Simulation summary

When a vacuum-separated HfO2 (101) slab containing 8 cation planes and constructed from the non-centrosymmetric orthorhombic structure (space group Pca2_1) (polarization along c, NH substituted for O on both surfaces, 1 per surface per 36 Å² cell) is calculated with one-shot HSE06 on r2SCAN+rVV10 orbitals and geometries (remark: this method missed its lab check; it may have no barrier to the lower form; sensitive to the arrangement of H; only metastable; the k-mesh can miss a band edge), the bulk-based ionization potential (IP) of the positive polar face is 6.09 eV and the IE from the bulk valence band edge (P⁻ face) is 7.96 eV. We ran r2SCAN+rVV10 on a free-standing (110) film of 8 cation layers cut from zinc blende (F-43m) AlN (indexed on a 4.4 × 4.4 × 4.4 Å cell, bare) (remark: not checked against measurements; the k-mesh can miss a band edge) and found that its ionisation energy (mean of both faces) is 5.87 eV, its electron affinity E_vac − EC (avg. of both sides) is 2.67 eV and its calculated VBM–CBM gap (counting any surface states) is 3.20 eV. We ran r2SCAN+rVV10 on a free-standing (-111) film of 6 cation layers cut from monoclinic (P21/c) HfO2 (bare, doped with 2 Dy for Hf and 1 O vacancy per 44 Å² cell, dopants in the middle layers) (remark: not checked against measurements; the k-mesh can miss a band edge; 4f levels left out) and found that its ionisation energy I measured to the upper of the slab's two vacuum levels is 6.86 eV, its ionization energy (IE) on the side with the lower vacuum energy is 6.34 eV, its depth of the conduction band minimum below the higher of the two surface vacuum levels is 3.38 eV, its lower-vacuum-level-side electron affinity is 2.86 eV and its calculated VBM–CBM gap (counting any surface states) is 3.48 eV. We ran one-shot HSE06 on r2SCAN+rVV10 orbitals and geometries on a free-standing (001) film of 4 cation layers cut from polar orthorhombic (Pca21) Hf0.5Zr0.5O2 (polar axis c, Hf and Zr in alternate planes, in-plane lattice relaxed, with areas as cut, bare, faces named by its polarization as cut) (remark: not checked against measurements; the film left that phase as it relaxed, and what it became depends on the search; the k-mesh can miss a band edge) and found that its IE (positive polar face) is 9.21 eV, its IP (P⁻ surface) is 9.21 eV, its electron affinity of the positive polar surface is 3.02 eV, its depth of the conduction band minimum below the vacuum level of the negative polar face is 3.02 eV and its calculated VBM–CBM gap (counting any surface states) is 6.20 eV. We ran r2SCAN+rVV10 on a free-standing (210) film of 3 cation layers cut from antipolar orthorhombic (Pbca) ZrO2 (indexed on a 10.1 × 5.3 × 5.1 Å cell, bare) (remark: not checked against measurements; it may have no barrier to the lower form; only metastable; the k-mesh can miss a band edge) and found that its ionisation energy I measured to the upper of the slab's two vacuum levels is 5.68 eV, its ionization energy (IE) on the side with the lower vacuum energy is 5.43 eV, its depth of the conduction band minimum below the higher of the two surface vacuum levels is 2.15 eV, its lower-vacuum-level-side electron affinity is 1.89 eV and its calculated VBM–CBM gap (counting any surface states) is 3.53 eV. We ran HSE06 on r2SCAN+rVV10 geometries on an unsupported (100) thin film of fluorite-structured CeO2 (Fm-3m) with 5 cation layers (nothing adsorbed on either face) (remark: this method missed its lab check; the k-mesh can miss a band edge) and found that its IP (bulk VBM, average of both sides) is 8.29 eV. We ran r2SCAN+rVV10 on a substrate-free ZrO2 film 6 cation layers thick, cut parallel to the (-111) plane of the monoclinic P21/c crystal (adsorbate-free, 1 Sr substituted for Zr and 1 O removed per 44 Å² cell, Sr one cation layer below the outermost) (remark: not checked against measurements; the k-mesh can miss a band edge) and found that its ionisation energy I for the face near the dopant sites is 6.59 eV, its E_vac − E_VBM at the far surface is 6.76 eV, its electron affinity (E_vac − EC), near-dopant face is 2.79 eV, its EA (far face) is 2.96 eV and its calculated VBM–CBM gap (counting any surface states) is 3.80 eV. When a substrate-free alpha-Al2O3 film (R-3c corundum) with (0001) orientation and 8 layers of cations (indexed in a 4.8 × 4.8 × 13.0 Å basis, double-sided HCl adsorption, 1 per side per 20 Å² cell) is calculated with r2SCAN+rVV10 (remark: the same calculation in HSE06 missed its lab check; sensitive to the arrangement of H; the k-mesh can miss a band edge), the IP (bulk VBM, average of both sides) is 9.33 eV. When a vacuum-separated HfO2 (100) slab containing 6 cation planes and constructed from the non-centrosymmetric orthorhombic structure (space group Pca2_1) (polar axis c, 1×2 cell, bare, doped with 1 Si for Hf per 51 Å² cell, dopants in the outermost cation layer) is calculated with one-shot HSE06 on r2SCAN+rVV10 orbitals and geometries (remark: not checked against measurements; the doped film is only metastable; the k-mesh can miss a band edge), the ionisation energy I for the face near the dopant sites is 8.35 eV, the E_vac − E_VBM at the far surface is 8.39 eV, the electron affinity (E_vac − EC), near-dopant face is 2.85 eV, the EA (far face) is 2.89 eV and the calculated VBM–CBM gap (counting any surface states) is 5.50 eV. When the 2-cation-layer rutile (P42/mnm) TiO2(101) slab in vacuum (nothing adsorbed on either face) is calculated with one-shot HSE06 on r2SCAN+rVV10 orbitals and geometries (remark: not checked against measurements; the k-mesh can miss a band edge), the ionisation energy (mean of both faces) is 7.96 eV. We ran HSE06 on r2SCAN+rVV10 geometries on the 5-cation-layer rutile (P42/mnm) GeO2(100) slab in vacuum (nothing adsorbed on either face) (remark: not checked against measurements; the k-mesh can miss a band edge) and found that its ionisation energy (mean of both faces) is 9.72 eV, its electron affinity E_vac − EC (avg. of both sides) is 5.62 eV and its calculated VBM–CBM gap (counting any surface states) is 4.10 eV.